Simulation summary

Compound, Space group, System, Method, Remark, Result
Ga4RhIr2, I4/mmm, "silver substituting for rhodium, substituted fraction x = 1/4", HSE06 hybrid DFT, -, DOS within ~0.4 eV of E_F 0.327 states/eV per atom
CrCoO4, Cmcm, -, r2SCAN meta-GGA, -, DOS within ~0.4 eV of E_F 0.266 states/eV per atom; spin polarisation near the Fermi level 97.25 %; maximum site-projected spin moment 0.833 Bohr magnetons
Al5CuHf, P4/mmm, -, GGA-PBEsol, -, DOS within ~0.4 eV of E_F 0.426 states/eV per atom
Sn2La2ZnMg, Immm, -, vdW-DF-C09, -, DOS within ~0.4 eV of E_F 0.522 states/eV per atom; ΔH_mix relative to MgLaSn (I4/mmm) and ZnLaSn (I4/mmm) 0.388 meV atom⁻¹
BiP, P2/m, "neutral missing bismuth atom, 32 atoms per supercell", WC, -, DOS within ~0.4 eV of E_F 0.296 states/eV per atom
Ru2ZrGe2, I4/mmm, -, AM05, -, DOS within ~0.4 eV of E_F 0.496 states/eV per atom
Zn2MgSrSi2, C2/m, -, HSE06 hybrid DFT, -, DOS within ~0.4 eV of E_F 0.111 states/eV per atom
Pd2PtZr, P4/mmm, -, HSE12s, "doubtful: the average over energy may be far from the value at the Fermi level itself, and can even change the other way", DOS within ~0.4 eV of E_F 0.359 states/eV per atom
Ga4CaSr, F-43m, -, GGA-PBEsol, doubtful, DOS within ~0.4 eV of E_F 0.537 states/eV per atom
Ge6Si5C, Pm, -, HSE06 hybrid DFT, -, DOS within ~0.4 eV of E_F 0.028 states/eV per atom
Al4Mo, Cm, "bismuth substituting for aluminum (site 1 of 7), 8.33% Bi doping", r2SCAN meta-GGA, -, DOS within ~0.4 eV of E_F 0.294 states/eV per atom
L21 SnPd2Mn, -, "germanium substituting for tin, substituted fraction x = 1/8", GGA-PBEsol, -, DOS within ~0.4 eV of E_F 0.481 states/eV per atom; spin polarisation near the Fermi level -20.55 %; total spin magnetic moment of the cell 32.79 Bohr magnetons; maximum site-projected spin moment 3.975 Bohr magnetons
Ti3CrC2N2, P4mm, "boron substituting for carbon (next to 1 Cr and 5 Ti), substituted fraction x = 1/8", r2SCAN meta-GGA, -, DOS within ~0.4 eV of E_F 0.198 states/eV per atom; total spin magnetic moment of the cell 0.038 Bohr magnetons; maximum site-projected spin moment 2.485 Bohr magnetons
Hf2Ni2Si3, P21/m, -, rVV10, -, DOS within ~0.4 eV of E_F 0.416 states/eV per atom
YSi3, I4/mmm, "hafnium substituting for yttrium (site 1 of 2), 12.5% Hf doping", HSE06 hybrid DFT, -, DOS within ~0.4 eV of E_F 0.308 states/eV per atom
CoFeLaB2, I-4m2, "neutral iron-on-cobalt antisite defect, 25 atoms per supercell", r2SCAN+rVV10, -, DOS within ~0.4 eV of E_F 0.663 states/eV per atom
Mo2NbHfN4, P3m1, "neutral niobium-on-hafnium antisite defect, 32 atoms per supercell", HSE03, -, DOS within ~0.4 eV of E_F 0.407 states/eV per atom
Ga2Ag2Ca, I4/mmm, "cadmium substituting for gallium, substituted fraction x = 1/18", v2-sregTM, -, DOS within ~0.4 eV of E_F 0.490 states/eV per atom
Ag2CaSr2, P4/mbm, "neutral silver-on-calcium antisite defect, 30 atoms per supercell", r2SCAN meta-GGA, -, DOS within ~0.4 eV of E_F 0.629 states/eV per atom
BaCaLa, P4/nmm, "neutral Ca-on-La antisite, 24-atom cell", HSE06 hybrid DFT, -, DOS within ~0.4 eV of E_F 1.196 states/eV per atom
SrIrNi, Imma, "Fe substituting for Ir, 1 in 12", GGA-PBEsol, -, DOS within ~0.4 eV of E_F 0.811 states/eV per atom; spin polarisation near the Fermi level -9.50 %; total spin magnetic moment of the cell 3.695 Bohr magnetons; maximum site-projected spin moment 2.657 Bohr magnetons
W3NbS3Se5, Cm, "neutral missing selenium atom (site 5 of 5), 24 atoms per supercell", HSE03, -, DOS within ~0.4 eV of E_F 0.140 states/eV per atom
rocksalt InP, Fm-3m, -, HSE06 hybrid DFT, doubtful, DOS within ~0.4 eV of E_F 0.326 states/eV per atom
Ti4SiC2S, P-6m2, "P substituting for C, 1 in 8", r2SCAN+D3(BJ), -, DOS within ~0.4 eV of E_F 0.382 states/eV per atom